| crystal | space group | case | functional | remark | result | expt. |
|---|---|---|---|---|---|---|
| NaCrF4 (sodium chromium fluoride) | P21/c | - | r²SCAN+U | - | largest atom-resolved magnetic moment 2.35 Bohr magnetons; magnetic polarization J 0.00 T; energy of the lowest non-ferromagnetic order relative to the ferromagnetic state -3 meV per magnetic atom | - |
| Sb3Te2S2 | C2/m | - | G0W0@r²SCAN | - | G0W0 quasiparticle lifetime of electrons 2 eV above the Fermi level 5.8 fs; single-shot GW inelastic MFP of excited electrons at 2 eV 3.5 nm; single-shot GW inelastic MFP of excited electrons at 5 eV 1.5 nm; hot-hole lifetime at 2 eV (G0W0) 12.8 fs; inelastic mean free path (IMFP) of 2 eV holes from G₀W₀ 5.2 nm | - |
| Zr2CoAl8 | P4/mmm | (100) surface, no spin | r2SCAN | - | surface formation energy 1.69 J/m^2 | - |
| UMn intermetallic | Fd-3m | (211) surface plane | r2SCAN | - | surface formation energy 2.11 J/m^2 | - |
| Cd2Ga2O5 | R3m | - | HSE06 | - | calculated smallest direct band-gap energy Eg,dir 1.42 eV | - |
| Ba3TaSb3O | Pnma | (001) surface plane | r²SCAN+rVV10 | - | surface formation energy 0.38 J/m^2 | - |
| Dy2Fe5B4 (dysprosium iron boride) | Fmmm | - | r2SCAN | - | mass density 8.27 g cm⁻³; energy above the convex hull of competing phases 52 meV per atom; electronic density of states at the Fermi level N(EF) 0.28 per eV per atom | - |
| yttrium aluminum garnet (Y3Al5O12) | - | - | Boltzmann equation in r²SCAN | - | relative coherence contribution to the lattice thermal conductivity at 300 K (BTE, r2SCAN) 11.41 %; κL,max/κL,min at 300 K (r2SCAN, BTE) 1.00; κ_lat along the lowest-conductivity axis (T = 300 K, BTE, r²SCAN) 9.61 W/(m·K); average relative linewidth ⟨Γ/ω⟩ at 300 K from the r2SCAN phonon Boltzmann equation 1.25 %; average lattice thermal conductivity at 300 K from the Boltzmann transport equation with r2SCAN 9.61 W/(m·K); average lattice thermal conductivity at 300 K for a grain size of 20 nm (r2SCAN) 2.89 W/(m·K) | thermal conductivity 13 W/(m K) (undoped host) |
| SrIn2As2 | P63/mmc | - | Boltzmann equation in r²SCAN | without scattering by electrons | κL,max/κL,min at 300 K (r2SCAN, BTE) 1.36; κ_lat along the lowest-conductivity axis (T = 300 K, BTE, r²SCAN) 4.08 W/(m·K); r²SCAN-calculated mean κph at 300 K 5.07 W/(m·K) | - |
| Ti6ON | P-31c | (10-11) surface | r2SCAN | - | surface formation energy 2.37 J/m^2 | - |
| Sr3Nb2O8 (strontium niobium oxide) | R-3 | - | r²SCAN+rVV10 | - | total magnetic moment per atom 0.00 μB/atom | - |
| TeF6 | Pnma | (211) surface | r²SCAN+rVV10 | - | surface formation energy 0.13 J/m^2 | - |
| Pt3Cu4Zn intermetallic | Pmmm | - | r2SCAN | - | calculated bandgap 0.00 eV | - |
| SrSb2 | P21/m | - | r²SCAN+rVV10 | - | shear modulus of elasticity 21 GPa; Young's modulus E 53 GPa | - |
| La3As2Te | C2/m | - | r2SCAN | - | mass density 6.16 g cm⁻³; energy above the convex hull of competing phases 8 meV per atom; energy of cohesion 5.19 eV per atom; electronic density of states at the Fermi level N(EF) 0.35 per eV per atom | - |
| Cu2ZnGeTe3S | Cm | - | HSE06 | - | calculated bandgap 0.60 eV | - |
| SrZn2O3 (strontium zinc oxide) | Immm | - | a model fitted to full electron-phonon transport (PBEsol, on bands fitted to HSE06's) | - | (S²σ)_max for electrons 2 μW/(cm K²) | - |
| Sr3MoN4 | C2/c | - | DD-r²SCANH with spin-orbit coupling | - | DD-r2SCANH minimum direct gap minus fundamental gap 0.00 eV | - |
| Y3RuCu2 | P-3m1 | - | r2SCAN | - | total magnetic moment per atom 0.00 μB/atom | - |
| Hf2ZnC | P63/mmc | (0001) surface | r2SCAN | - | surface formation energy 1.57 J/m^2 | - |
| CoRu4Si | P4/mmm | - | r2SCAN | - | B0 280 GPa | - |
| AgInSeS | I212121 | - | HSE06 with spin-orbit coupling where it matters, averaged at 300 K, over all directions | - | direction-averaged hole mass from HSE06 0.70 mₑ | - |
| HfNi12Zn3 intermetallic | P4/mmm | - | r2SCAN | - | enthalpy of formation -0.20 eV per atom | - |
| WO2F | C2/c | - | Boltzmann equation in r²SCAN+U | - | κC/(κP + κC) at T = 300 K (r2SCAN+U phonon BTE) 4.16 %; r2SCAN+U BTE mode-averaged phonon linewidth normalized by frequency at 300 K 2.32 % | - |
| Bi3ScSe6 | P21/m | - | derived from AMSET without the carriers' screening of phonons (r²SCAN's bands fitted to HSE06's, with spin-orbit coupling), and from the phonons' Boltzmann equation (r²SCAN+rVV10) | - | peak n-type ZT at 300 K with the calculated lattice thermal conductivity 0.177 | - |
| Ti3W2MoB4 (titanium tungsten molybdenum boride) | Amm2 | - | the bands' velocities (r²SCAN, with PBEsol's spin-orbit correction) | - | plasma frequency (r2SCAN, with any SOC correction) 3.86 eV | - |
| Nd2Ni2In intermetallic | P4/mbm | - | r²SCAN+rVV10 | - | average volume per atom 21.2 A^3/atom | - |
| LiCuV2O6 (lithium copper vanadium oxide) | R3 | temperature: 300 | r²SCAN+U | - | κL along c at 300 K (r2SCAN+U, phonon BTE) 2.34 W/(m·K) | - |
| Ti6AuIn intermetallic | Pm-3 | (321) surface plane | PBEsol | - | surface formation energy 2.23 J/m^2 | - |
| La3MgBi5 intermetallic | P63/mcm | - | r²SCAN+rVV10 | - | total magnetic moment per atom 0.00 μB/atom | - |
| Ni5Ge (nickel germanide) | Cmmm | - | r2SCAN | - | vF (rms) 3.10 10⁵ m/s; plasma frequency along the a axis 4.04 eV; b-axis plasma frequency 4.17 eV; plasma frequency ωp along c 4.91 eV | - |
| GaGeO3 | P-31m | - | HSE06 | - | Nv*K* (electrons, HSE06) 1; me* (HSE06, lightest direction) 0.25 mₑ; largest principal electron effective mass (HSE06) 0.34 mₑ; assured electron complexity factor (HSE06) 1; assured m*_DOS,e (HSE06) 0.30 mₑ; minimum vertical separation between the two lowest conduction bands near the CBM (HSE06, up to 5 eV) 3.16 eV | - |